Simulation summary

According to revPBE0, C5H5N3O in #2 has a calculated minimum direct band gap of 4.690 eV.
At the HSE06 level, AuCuPd2Sn2 in #156 shows a mean density of states in a window of roughly ±0.2 eV centred on EF of 0.257 states/eV per atom, an elastic stiffness constant C11 of 179.8 GPa, an elastic stiffness constant C12 of 115.2 GPa, an elastic stiffness constant C13 of 95.34 GPa, an elastic stiffness constant C33 of 164.7 GPa and an elastic stiffness constant C44 of -0.24 GPa.
At the r2SCAN level, MgCu2ZnO4 in Pmm2 (Pmm2 order with 67% unlike pairs) shows an average volume per atom of 11 Å³/atom.
According to HSE06, Ag2AsCs4Sb in #38 has a calculated band-gap energy of 1.7 eV.